At the r2SCAN + spin-orbit coupling level, AuAgF$_{4}$ (space group C2/c) shows a valence-band spin-splitting energy of 0.00 meV, a linear-in-k valence-band spin-splitting parameter of 0.00 eV Å, a spin splitting of the conduction band of 0.00 meV and a coefficient α of the linear-in-k spin splitting in the conduction band of 0.00 eV Å. According to DFT (r2SCAN), the 193Ir Mössbauer spectrum of Ir$_{4}$Sr$_{3}$Ge$_{4}$ (space group Immm) has a mean IS (vs. metallic Ir) of 0.22 mm/s. At the DFT (r2SCAN) level, PdMg$_{3}$Y$_{3}$Si$_{2}$ (space group P$\bar{6}$2m) shows a dip position in the reflection spectrum of 520 nm and a reflectance at the local minimum of the reflection spectrum of 47 %. At the r2SCAN+rVV10 level, BaAl2Te2Se2 (space group Cccm) shows an electron effective mass of 0.45 m0.